Calculated properties

a-InGaZnO4 model prepared by cooling at 270 K/ps, Ga atom (bonded to 4 O; 3.50 Å from the defect) at an O vacancy (charge 0; the missing O was bonded to 2 In and 1 Ga; nearest metals In at 1.7 Å, In at 1.8 Å, Ga at 2.4 Å, Ga at 3.5 Å and In at 3.7 Å) / LAK on r2SCAN geometries (remark: such values missed their lab check; a learned potential made the glass; includes a lasting rearrangement of the glass) / ⁷¹Ga C_Q: 23.4 MHz